formula  space group  system  theory  remark  result
SiH2(NMe2)2 adsorbed on bare Ir(111)  -  coverage 0.98 per nm², intact  vdW-DF2  the same calculation in r2SCAN+rVV10 missed its lab check; at best metastable, as a reacted form is lower in r2SCAN+rVV10  E_slab+ads − E_slab − E_ads,free -0.77 eV
reaction (Cp)* → CHCHCHCHCH* on N/Ti-terminated TiN(100)  -  -  rev-vdW-DF2  not checked against measurements  energy of reaction with all species adsorbed separately 2.23 eV
SiHF3⁺ → H⁺ + SiF3 in the gas phase  -  -  ωB97M-V//ωB97X-D3(BJ)  not checked against measurements  fragmentation energy at 0 K 4.85 eV
Y2Ni3Si5  Ibam, orthorhombic  after r2SCAN structural relaxation, unit cell with c < a < b  LAK  -  mean Fermi velocity v_F 5.48 ×10⁵ m/s
vacancy of S in free-standing monolayer WSSe (Janus 2H)  -  -  r²SCAN+rVV10  not checked against measurements  E_form of the neutral defect relative to bulk α-S 3.35 eV
H_i in the interfacial region of SiO2 on Si(111)  -  bonded to 2 Si (charge +1) or 1 Si (charge -1), 2.5 Å into Si from interface 2  HSE06  one site in one model; a metastable level; this method missed its lab check; includes rebonding  E − E_v of Si for the vertical -1 → 0 transition 0.36 eV; reorganization energy in the final charge state, q = -1 → 0 0.25 eV; mass-weighted distortion ΔQ (0/-1) 5.8 amu^½ Å
diamond cubic Si  Fd-3m, cubic  substitutional Cd atom, charge 0, spin 1, about C3v symmetry, nucleus: Si with 4 Si at 2.33 to 2.36 Å, 4.71 Å from the atom with the most spin, mean of 3 alike  r²SCAN on HSE06 geometries  the ground state is unsure  spin-up minus spin-down electron count in the atom's Voronoi cell 0.015 electrons
C2H2* dissociation to 2 CH* on Rh(211)  -  -  RPBE//rev-vdW-DF2  a much lower path may exist  activation energy from the adsorbed reactant 1.06 eV; energy of the activated complex relative to the reactant in the gas phase -1.19 eV
H_O (one H on an O site) in amorphous In-Ga-Zn oxide with In:Ga:Zn = 1:3:6  -  q = 0, d(H–Zn) = 1.62 Å, 1.89 Å, d_min(H···O) = 2.65 Å  r²SCAN  a learned potential made the glass  Bader charge of the hydrogen atom -0.44 e
EtSH adsorbed on bare monoclinic HfO2(-111)  -  non-dissociative adsorption, θ = 0.76 nm⁻²  r²SCAN+rVV10  at best metastable, as a reacted form is lower in r2SCAN+rVV10  E_def(surface) 0.20 eV; deformation energy of the adsorbate 0.06 eV; interaction energy (E_int) of the distorted fragments, adsorbate and surface -1.44 eV; adsorption energy contribution from nonlocal vdW correlation -0.35 eV
(10-10) facet of LaCl3  -  reaction La(acac)* + 2 Cl* → La vacancy + LaCl2(acac)(g) at a top La atom (originally bonded to 8 Cl), 1.96 nm² surface cell  r²SCAN+rVV10  not checked against measurements  energy change on desorption of the etch product 4.57 eV
amorphous In-Ga oxide (In:Ga = 1:5)  -  O atom (bonded to 1 In and 2 Ga; 1.68 Å from the defect) at an O vacancy (charge +2; the missing O was bonded to 1 In and 3 Ga; nearest metals In at 2.0 Å, Ga at 2.2 Å, Ga at 2.4 Å, Ga at 2.8 Å and Ga at 3.3 Å)  r²SCAN  not checked against measurements; a learned potential made the glass; includes a lasting rearrangement of the glass; without the cell's charged background, about 0.2 eV higher per unit of positive charge; with the core hole its sign may differ  initial-state O 1s core-level shift (CLS) from the mean O binding energy in the defect-free film 0.42 eV; initial-state chemical shift of the O 1s XPS binding energy from the same atom's defect-free value 0.46 eV
amorphous In-Ga-Zn-O (In:Ga:Zn = 1:2:1)  -  Ga atom (neighbours O at 1.83, 1.83 and 1.85 Å; H at 1.64 Å; nearest metal In at 3.09 Å; 1.64 Å from the defect) at an O vacancy holding one H (charge +1; as H on metal; the missing O was bonded to 1 In, 1 Ga and 1 Zn; nearest metals Ga at 1.7 Å, Zn at 1.9 Å, In at 2.9 Å, Zn at 3.5 Å and Ga at 3.5 Å)  HSE06 on r²SCAN geometries  such values missed their lab check; a learned potential made the glass; includes a lasting rearrangement of the glass  ⁷¹Ga QCC (C_Q) 4.0 MHz; η (EFG) 0.56
reaction HF* → F* + H* on Si/Ti-terminated C54-TiSi2(131) (axes a < b < c)  -  -  rev-vdW-DF2  not checked against measurements  energy of reaction with all species adsorbed separately -1.43 eV
amorphous In-Ga-Zn-O (In:Ga:Zn = 2:2:1)  -  O atom (bonded to 2 In and 1 Ga at 1.82 to 2.15 Å), defect-free quenched configuration #7  HSE06 on r²SCAN geometries  such values missed their lab check; a learned potential made the glass; the sign means little, as η is near 1  C_Q(¹⁷O) 4.42 MHz
amorphous In-Ga-Zn oxide (In:Ga:Zn = 1:1:4)  -  O atom (bonded to 2 In and 2 Zn at 2.01 to 2.18 Å), defect-free, quenched sample 2  r²SCAN with semicore states  such values missed their lab check; a learned potential made the glass  C_Q(¹⁷O) -2.86 MHz
reaction Hf(NCO)3(g) + e⁻ → Hf(NCO)2(g) + NCO⁺(g) + 2e⁻  -  -  PBE0-D3(BJ)//ωB97X-D3(BJ)  not checked against measurements  thermochemical onset at 0 K 17.11 eV
pristine W(110) compared with an amorphous Si3N4 surface carrying 4.3 NH2 and 4.3 NH groups per nm²  -  initial uptake of (cyclopentadienyl)trimethoxohafnium after the inhibitor acetic acid (100 Pa; a layer with a one-molecule gap in each cell wherever it stays), precursor pressure at the surface 10 Pa  transition-state theory on rev-vdW-DF2//r²SCAN+rVV10 (no better than guessing on published processes)  this method missed its lab check on sticking probabilities; first steps on ideal surfaces, not a film's selectivity; one patch of a glass that a learned potential made; the slab has a lower form; this approach missed its lab check on selectivity; uptake on Si3N4 may be too low; uptake on W(110) may be too low  log10 of the relative uptake rate on W(110) versus Si3N4 at 150 °C -14.8; log10 of the relative uptake rate on W(110) versus Si3N4 at 250 °C -12.1; log10 of the relative uptake rate on W(110) versus Si3N4 at 350 °C -10.3
gas-phase ion-pair formation e⁻ + SiMe2(NHMe) → SiMe2⁻ + NHMe⁺ (rearranged) + e⁻  -  -  PBE0-D3(BJ)//ωB97X-D3(BJ)  not checked against measurements  thermochemical onset at 0 K 8.78 eV
decomposition of chemisorbed or physisorbed CH3N to surface-bound CH2N and H on Co/Si-terminated CoSi(100)  -  -  r²SCAN+rVV10//rev-vdW-DF2  the same calculation in rev-vdW-DF2 missed its lab check; the slab's lower magnetic state isn't used  activation energy from the adsorbed reactant 0.58 eV
bare Al(100) following hydrogen adsorption, 12.6 × 10¹⁴ cm⁻² H added  -  reaction 1/2 H2(g) → H(surface), 1.27 nm² surface cell  rev-vdW-DF2//r²SCAN+rVV10  r2SCAN+rVV10 missed its lab check  ΔE_r averaged over coverage from 0 to this value 0.01 eV; average reaction energy from 9.4 per nm² to this coverage -0.02 eV
AuAl2  Fm-3m, cubic  Au vacancy  r²SCAN  this method missed its lab check on diffusion in compounds  migration energy 1.89 eV; diffusion activation energy Q, E_f + E_m, stoichiometric composition at 300 °C 4.11 eV
gaseous Mo(SiCl3)Cl4  -  -  ωB97M-V//ωB97X-D3(BJ)  -  ground-state spin multiplicity 2
amorphous TiO2 with 4.1 OH per 100 Å² of surface  -  reaction O-H* + HfCp2Cl2 → O-Hf(C5H5)2Cl* + HCl (HfCp2Cl2 = dichlorobis(cyclopentadienyl)hafnium), 1.46 nm² slab cell, gas phase at 10 Pa  transition-state theory on ωB97M-V//r²SCAN+rVV10  r2SCAN+rVV10 missed its lab check on sticking probabilities; a lower path may exist; one patch of a glass that a learned potential made; the saddle covers only part of the step  Arrhenius activation energy of the reaction from the adsorbed state at 250 °C 0.70 eV; log k (base 10, k in s⁻¹) for the surface reaction from the adsorbed state at 250 °C 6.0; log10 k_r (reverse reaction, k_r in s⁻¹) at 250 °C 8.5; log10 of the reactive sticking probability at 250 °C -0.1
baddeleyite (ZrO2)  -  substitutional Ti impurity at the Zr site, charge +1, spin 1/2, about C1 symmetry, nucleus: Ti with 7 O at 1.86 to 2.29 Å, part of the defect, 2.07 Å from the atom with the most spin  HSE06  transition-metal guests' couplings missed their lab check; a lower, rearranged state exists; the orbital term is left out, and may be large  titanium-47 axial hyperfine parameter b, defined by A∥ = a + 2b -0.26 MHz
[Si(C3H2O4)(OH)4]²⁻ anion in water  -  trigonal bipyramidal, singlet, ligand bound by 1 carboxyl O; ligand, in any protonation state: malonate  B3LYP-D4/C-PCM with no outer waters  -  Si–O coordination distance for the bound carboxyl group 2.042 Å; shortest Si–OH bond length 1.664 Å; longest Si–O(hydroxide) bond length 1.719 Å
MoF6 adsorbed on amorphous Si3N4 with 4.3 NH2 and 4.3 NH per nm²  -  coverage 0.86 per nm², intact  HSE06-D3//r²SCAN+rVV10  not checked against measurements; the gap nearly closes, so it's sensitive to the cell and method; one small patch, and a learned potential made the glass; the surface is metastable, as it has a lower form; at best metastable, as a reacted form is lower in r2SCAN+rVV10  E_slab+ads − E_slab − E_ads,free -1.15 eV
gaseous Ge(allyl)Cl3  -  name: (allyl)trichlorogermane  ωB97M-V//ωB97X-D3(BJ)  -  ΔE for cation relaxation from the neutral equilibrium structure -0.55 eV
Ta  Im-3m, cubic  free-standing [100] nanowire (d = 0.46 nm), periodic cell containing 3 atoms  RPBE on rescaled r²SCAN geometries  functionals differ widely on its moments  density of states at the Fermi level 1.35 states/(eV atom)
gas-phase reaction HCHO → HCO + H  -  -  r²SCAN+rVV10//PBE0-D3(BJ)  not checked against measurements  Δ_rH(298 K) 351.6 kJ mol⁻¹
ferroelectric t-PbTiO3(001) (P4mm) between (001)-oriented platinum plates with no voltage across them  -  17 cation planes thick, ending in TiO2, fcc Pt strained to fit the film, abrupt single-domain model, with Sn in place of all the outermost cations at its top interface, polarized away from the top interface, at the interface that the polarization points away from  r²SCAN+rVV10  not checked against measurements  interlayer spacing between the last cation layer of the film and the first electrode layer 2.66 Å; Δz_buckling (first electrode layer) 0.00 Å; net charge of the nearer electrode half by Bader partitioning, normalised to interface area 1.98 e/nm²; mean QTAIM charge of the outermost O atoms in the film -1.17 e; height of the film's outermost O atom relative to its last cation plane 0.53 Å
amorphous SiO2 with 4.1 OH per nm²  -  reaction [C4H9O3P]H* + MoF6 → [C4H9O3P]MoF5* + HF at a full inhibitor layer of butylphosphonic acid (bound by BuPO3H2 + OH* → PC4H10O3* + H2O; 3.4 per nm²), 1.45 nm² cell, gas at 10 Pa  transition-state theory on HSE06-D3(BJ)//r²SCAN+rVV10  not checked against measurements; from a constrained structure, not a true saddle; one patch of a glass that a learned potential made; the products lie above the transition state; the slab has a lower form; the top may be a constrained point on the way into the layer; with estimated vibrations  log₁₀ of the net reaction rate per surface site (s⁻¹) at 250 °C, side reactions ignored -3.0; log₁₀ of the net reaction rate per surface site (s⁻¹) at 400 °C, side reactions ignored -2.1; log₁₀ of the net reaction rate per surface site (s⁻¹) at 550 °C, side reactions ignored -1.5